Calculated properties

Within r2SCAN+rVV10 with HSE06 band edges, Pb(111) deposited on fluorite-type PbF₂(110) is found to have a φBn of 2.25 eV. the 4H-SiC–a-Sc₂Sn₂O₇ interface was studied in r2SCAN with hybrid band edges (remark: a learned potential made the glass; this method failed a lab check: barrier for electrons), where its conduction-edge offset (Sc₂Sn₂O₇ relative to 4H-SiC) equals -1.061 eV. Within r2SCAN+rVV10 with HSE06 band edges, Pt(001) deposited on wurtzite-type BeO(101̄0) is found to have a φBn of 6.04 eV. the ScNiGa₂–4H-SiC(0001) interface was studied in r2SCAN with HSE06 band edges (remark: this method failed its lab check), where its φBn equals 1.04 eV and its φBp equals 2.10 eV. a film of monoclinic MoO₂(010) on SnSe(100) [Pnma] was studied in r2SCAN+rVV10 with HSE06 band edges (remark: this method failed a lab check: a barrier's change between two metals on one substrate), where its φBn equals 1.01 eV and its φBp equals -0.02 eV. Within r2SCAN with HSE06 band edges, the Lu₅Si₃–Si(001) interface, with interfacial In (remark: this method failed its lab check) is found to have a φBn of 0.27 eV and a φBp of 0.85 eV. Within r2SCAN with HSE06 band edges, the Nb₃Sn–CdS(101̄0) interface (remark: this method failed its lab check) is found to have a φBn of 0.36 eV and a φBp of 1.81 eV. a Nb₂CS₂ contact to 1L-ZrNCl was studied in r2SCAN+rVV10 with HSE06 band edges (remark: this method failed a lab check: a barrier's change between two contacts, against spectra), where its φBn equals 1.061 eV and its φBp equals 1.82 eV. the NiSi₂–Si(111) interface, with interfacial Zr was studied in r2SCAN with HSE06 band edges (remark: this method failed its lab check), where its φBn equals 0.07 eV and its φBp equals 1.05 eV. Within r2SCAN with HSE06 band edges, the LaB₆–AlAs(110) interface (remark: this method failed its lab check) is found to have a φBn of 1.06 eV and a φBp of 0.93 eV. Within r2SCAN with HSE06 band edges, the Y₅Sn₃–Si(110) interface (remark: this method failed its lab check) is found to have a φBn of 0.21 eV and a φBp of 0.91 eV. Within r2SCAN with HSE06 band edges, the VSn₂–BeTe(001) interface (remark: this method failed its lab check) is found to have a φBn of 1.90 eV and a φBp of 0.50 eV. Within r2SCAN+rVV10 with HSE06 band edges, a Sc(101̄0) contact to 1L-MoSe₂ (remark: the sheet didn't stay whole; this method failed a lab check: a barrier's change between two contacts, against spectra) is found to have a φBn of 0.997 eV and a φBp of 0.809 eV. Be substituting for In at the TiN(001)/InP(001) interface (2D concentration of 1.43×10¹⁴ atoms per cm²) was studied in DFT-r2SCAN (remark: the Fermi level reaches a band edge; an idealized interface; this method failed its lab check on Si and Ge), where its ΦBn equals 1.05 eV and its hole Schottky barrier height equals -0.02 eV. a NbS₂ contact to 1L-MoSi₂N₄ was studied in r2SCAN+rVV10 with HSE06 band edges (remark: this method failed a lab check: a barrier's change between two contacts, against spectra), where its φBn equals 1.973 eV and its φBp equals 0.404 eV. Within r2SCAN+rVV10 with HSE06 band edges, W(110) deposited on matlockite-type LaOCl(001) is found to have a φBn of 1.61 eV. the LaSi–3C-SiC(110) interface was studied in r2SCAN with HSE06 band edges (remark: this method failed its lab check), where its φBn equals 0.79 eV and its φBp equals 1.43 eV. the Ni₂Si–Si(111) interface, with interfacial Sb was studied in r2SCAN with HSE06 band edges (remark: this method failed its lab check), where its φBn equals -0.04 eV and its φBp equals 1.16 eV. Ti₅Si₃(0001)/Si₀.₅Ge₀.₅(111) interface with S substituted for Ge or Si (2D concentration of 1.88×10¹⁴ atoms per cm²) was studied in DFT-r2SCAN (remark: another sort of site lies lower; a lone dopant may differ; an idealized interface; this method failed its lab check), where its ΦBn equals 0.44 eV and its hole Schottky barrier height equals 0.16 eV. P-3m1 PtSe2(0001) on F-43m ZnS(111)A was studied in r2SCAN+rVV10 with HSE06 band edges (remark: this method failed a lab check: a barrier's change between two metals on one substrate), where its φBn equals 2.71 eV and its φBp equals 0.69 eV. monolayer WS2 on PdBi2 was studied in r2SCAN+rVV10 with HSE06 band edges (remark: this method failed a lab check: a barrier's change between two contacts, against spectra), where its φBn equals 0.364 eV and its φBp equals 1.702 eV. Within r2SCAN with hybrid band edges, the 4H-SiC–a-Si₀.₇Nd₀.₃O₁.₈₅ interface (remark: a learned potential made the glass; this method failed a lab check: barrier for electrons; 4f levels left out) is found to have a conduction-edge offset (Si₀.₇Nd₀.₃O₁.₈₅ relative to 4H-SiC) of 2.37 eV. Within r2SCAN+rVV10 with HSE06 band edges, a film of tetragonal TiAlN₂(001) [rock salt (100)] on tetragonal AlInP₂(100) [zincblende (110)] (remark: this method failed a lab check: a barrier's change between two metals on one substrate) is found to have a φBn of 0.87 eV and a φBp of 1.31 eV. Within r2SCAN with HSE06 band edges, the Pt₂Ge–CdZnTe₂(001) interface (remark: this method failed a lab check: a barrier's change between two contacts on one III–V crystal; this method failed a lab check: a barrier's change between two nitrides or other such compounds on Si or Ge) is found to have a φBn of 0.80 eV and a φBp of 0.67 eV. Within r2SCAN+rVV10 with HSE06 band edges, a film of hexagonal Nb₂GaC(0001) on trigonal SrMg₂As₂(101̄1) (remark: this method failed a lab check: a barrier's change between two metals on one substrate) is found to have a φBn of 0.26 eV and a φBp of 1.60 eV. Bi on CdS(000-1) was studied in r2SCAN with HSE06 band edges (remark: this method failed a lab check: a barrier's change between two contacts on one III–V crystal; this method failed a lab check: a barrier's change between two nitrides or other such compounds on Si or Ge), where its φBn equals 0.84 eV and its φBp equals 1.33 eV. Nb(110) deposited on rock salt-type NaF(110) was studied in r2SCAN+rVV10 with HSE06 band edges, where its φBn equals 2.11 eV. Within r2SCAN with HSE06 band edges, PtTe on 4H-SiC(0001) (remark: this method failed its lab check) is found to have a φBn of 1.02 eV and a φBp of 2.11 eV. a film of tetragonal Sn(110) on orthorhombic BaCu₂Se₂(001) was studied in r2SCAN+rVV10 with HSE06 band edges (remark: this method failed a lab check: a barrier's change between two metals on one substrate), where its φBn equals 1.14 eV and its φBp equals 0.55 eV. the 1L-WS₂–a-Si₀.₆Ta₀.₄O₁.₆N₀.₄ interface was studied in r2SCAN with hybrid band edges (remark: a learned potential made the glass; this method failed its lab check), where its conduction-edge offset (Si₀.₆Ta₀.₄O₁.₆N₀.₄ relative to WS₂) equals 1.044 eV and its valence-edge offset (hole barrier) equals 2.334 eV. Within r2SCAN+rVV10 with HSE06 band edges, a TiS₂ contact to 1L-ZrS₂ (remark: this method failed a lab check: a barrier's change between two contacts, against spectra) is found to have a φBn of 0.863 eV and a φBp of 1.123 eV. a film of cubic ZrIr₃(110) on orthorhombic LaCrO₃(100) was studied in r2SCAN+rVV10 with HSE06 band edges (remark: this method failed a lab check: a barrier's change between two metals on one substrate), where its φBn equals 2.10 eV and its φBp equals 2.31 eV.